BEEF-vdW on rev-vdW-DF2 geometries predicts that an ordered monolayer of the amine C4H11N (R-NH2 → RNH2*, R = butyl) on pristine (111) facet of Rh (4.6 molecules per nm², 2 per cell) (remark: not checked against measurements) has a reaction energy per molecule (from the uncoated surface and the gas, negative if favourable) of -0.86 eV and a work function of the uncoated surface of 5.36 eV. rev-vdW-DF2 gives an ordered monolayer of the phosphonic acid C18H39O3P (R-PO(OH)2 → RPO3H* + H*, R = octadecyl, H* on a surface anion) on bare rutile GeO2(110) (4.2 molecules per nm², 3 per cell) (remark: not checked against measurements; sensitive to the slab's thickness; not every molecule is bonded to the surface; protons moved, so the layer isn't quite the equation's product) a reaction energy per molecule (from the uncoated surface and the gas, negative if favourable) of -3.82 eV and a reaction energy per area (from the uncoated surface and the gas, negative if favourable) of -16.1 eV/nm². rev-vdW-DF2 gives an ordered monolayer of the amine C8H19N (R-NH2 → RNH2*, R = octyl) on bare tetragonal SrTiO3(001), SrO-ended (3.3 molecules per nm², 1 per cell) (remark: not checked against measurements) a reaction energy per molecule (from the uncoated surface and the gas, negative if favourable) of -1.30 eV and a reaction energy per area (from the uncoated surface and the gas, negative if favourable) of -4.3 eV/nm². BEEF-vdW on rev-vdW-DF2 geometries gives an ordered monolayer of the phosphonic acid C11H26NO3P (R-PO(OH)2 → RPO3H* + ½ H2, R = 11-aminoundecyl) on pristine (111) facet of Ni (4.81 molecules per nm², 1 per cell) (remark: not checked against measurements) a reaction energy per molecule (from the uncoated surface and the gas, negative if favourable) of -1.90 eV and a work function of the uncoated surface of 5.28 eV. rev-vdW-DF2 gives an ordered monolayer of the thiol C10H5F17S (R-SH → RS* + ½ H2, R = 1H,1H,2H,2H-perfluorodecyl) on bare CoSi2(111), ending in a Si-Co-Si trilayer (3.28 molecules per nm², 2 per cell) (remark: not checked against measurements) a reaction energy per molecule (from the uncoated surface and the gas, negative if favourable) of -2.00 eV, a reaction energy per area (from the uncoated surface and the gas, negative if favourable) of -6.6 eV/nm² and a work function of the uncoated surface of 5.32 eV. optB88-vdW on rev-vdW-DF2 geometries gives an ordered monolayer of the silanetriol C8H20O3Si (O-H* + R-Si(OH)3 → O-Si(OH)2R* + H2O, R = octyl) on hydroxylated rutile SnO2(110), with 4.7 terminal OH and 4.7 bridging OH per nm² (4.66 molecules per nm², 2 per cell) (remark: not checked against measurements; sensitive to the slab's thickness; the silanes aren't cross-linked) a reaction energy per molecule (from the uncoated surface and the gas, negative if favourable) of -1.14 eV. optB88-vdW on rev-vdW-DF2 geometries predicts that an ordered monolayer of the thiol C12H26S (R-SH → RS* + H*, R = dodecyl, H* on a surface anion) on clean RuO<sub>2</sub>(110) surface (5.1 molecules per nm², 2 per cell) (remark: not checked against measurements; r2SCAN+rVV10's magnetism here may be an artefact; a packing that reacted further is lower, so the layer may not last; without spin, though the layer may be magnetic) has a reaction energy per molecule (from the uncoated surface and the gas, negative if favourable) of -3.12 eV. optB88-vdW on rev-vdW-DF2 geometries gives an ordered monolayer of the phosphonic acid C18H39O3P (R-PO(OH)2 → RPO3H* + ½ H2, R = octadecyl) on bare Al(111) (4.84 molecules per nm², 1 per cell) (remark: not checked against measurements; a thicker slab binds a little more weakly) a reaction energy per molecule (from the uncoated surface and the gas, negative if favourable) of -4.66 eV. rev-vdW-DF2 predicts that an ordered monolayer of the sulfonic acid C6H6O3S (R-SO3H → RSO3* + H*, R = phenyl, H* on a surface anion) on bare MgO(100) (3.79 molecules per nm², 2 per cell) (remark: not checked against measurements) has a reaction energy per molecule (from the uncoated surface and the gas, negative if favourable) of -2.32 eV and a reaction energy per area (from the uncoated surface and the gas, negative if favourable) of -8.8 eV/nm². r2SCAN+rVV10 on rev-vdW-DF2 geometries predicts that an ordered monolayer of the carboxylic acid C19H38O2 (R-COOH → RCOO* + ½ H2, R = octadecyl) on pristine (110) facet of Ta (3.72 molecules per nm², 2 per cell) (remark: not checked against measurements; a carboxylate has bent over, and binds through its carbon too) has a reaction energy per molecule (from the uncoated surface and the gas, negative if favourable) of -5.40 eV. BEEF-vdW on rev-vdW-DF2 geometries predicts that an ordered monolayer of the phosphonic acid C18H39O3P (R-PO(OH)2 → RPO3* + H2, R = octadecyl) on pristine (111) facet of Ag (3.47 molecules per nm², 1 per cell) (remark: not checked against measurements) has a reaction energy per molecule (from the uncoated surface and the gas, negative if favourable) of -1.02 eV and a work function of the uncoated surface of 4.63 eV. r2SCAN+rVV10 on rev-vdW-DF2 geometries predicts that an ordered monolayer of the carboxylic acid C8H8O2 (R-COOH → RCOO* + ½ H2, R = benzyl) on clean RuAl(110) surface (3.99 molecules per nm², 2 per cell) (remark: not checked against measurements; r2SCAN+rVV10's magnetism here may be an artefact) has a reaction energy per molecule (from the uncoated surface and the gas, negative if favourable) of -1.91 eV and a work function of the uncoated surface of 4.81 eV.